{"compound": "Mg2SiGeSb4", "space_group": "I-4, #82", "method": "SG4", "V/N [A^3/atom]": 30.3}
{"compound": "ScGa2AlN4", "space_group": "Pmm2, #25", "system": "+3% uniaxial strain along [100]", "method": "PBEsol on HSE06 bands with spin–orbit coupling", "orientation-averaged electron mobility at 300 K [cm²/Vs]": 870.0, "electron mobility parallel to the applied stress at 300 K [cm²/Vs]": 1063, "average electron mobility perpendicular to the stress at 300 K [cm²/Vs]": 773.3}
{"compound": "Ca2ScBiO6", "space_group": "R-3, #148", "method": "HSE06", "V/N [A^3/atom]": 13.1}
{"compound": "Ni4GaAs3", "space_group": "P-6m2, #187", "method": "SCAN+rVV10", "remark": "doubtful: it includes the strain energy of another functional's geometry", "E_form [eV/atom]": -0.35}
{"compound": "Hf4CN3", "space_group": "Pmmm, #47", "method": "PBEsol", "remark": "without LO-TO splitting", "highest-frequency Γ mode without LO–TO splitting [cm-1]": 624}
{"compound": "NiRhCu8", "space_group": "P2/m, #10", "method": "PBEsol+SOC", "density of states within about 0.2 eV of the Fermi energy [states/eV per atom]": 0.548}
{"compound": "Mn8CN", "space_group": "Fm-3m, #225", "method": "PBEsol", "remark": "doubtful; without LO-TO splitting", "highest-frequency Γ mode without LO–TO splitting [cm-1]": 764}
{"compound": "CuMgZnAlS4", "space_group": "I-4, #82", "method": "PBEsol", "longitudinal wave velocity of the polycrystalline aggregate [km s⁻¹]": 5.918, "aggregate shear-wave velocity V_S [km s⁻¹]": 2.944, "θ_D from elastic constants [K]": 366.0}
{"compound": "BaYTe2", "space_group": "P4/mmm", "method": "MACE-MPA-0 (machine-learned potential)", "remark": "without LO-TO splitting", "highest-frequency Γ mode without LO–TO splitting [cm-1]": 155}
{"compound": "Sb3GaN2As2", "space_group": "Cmm2, #35", "method": "r²SCAN", "softest optical mode frequency at q = 0 (negative if unstable) [cm-1]": -147.2}
{"compound": "Sr2SiGeO6", "space_group": "P21, #4", "method": "MACE-MPA-0 (machine-learned potential)", "bulk modulus B_0 [GPa]": 44}
{"compound": "Ba2Pd2Ag", "space_group": "C2/m, #12", "method": "HSE06", "V/N [A^3/atom]": 27.4}